Simulation summary

Compound & Space group & System & Theory & Remark & Result & experiment \\
\hline
monoclinic Cu₂ZrTe₃ & #12 & (001) surface plane, 7.1 Å thin film & BEEF-vdW & doubtful: it includes the strain energy of another functional's geometry & surface energy 0.35 J/m² & - \\
orthorhombic ordered In₀.₅Ga₀.₅Sb & #31 & (110) surface plane, 8.7 Å thin film & r2SCAN & - & electron affinity 4.11 eV & - \\
cubic Hf₄Co₇Ge₆ & #229 & titanium on the hafnium site (Ti(Hf)), 1 of 8 replaced & r²SCAN+SOC & - & substitution energy 0.38 eV & - \\
Rh2O3(II)-type indium oxide & - & (010) surface plane, 5.5 Å thin film & LDA & - & calculated band gap 0.62 eV & bulk In2O3 (Ia-3): band gap 2.7 eV \\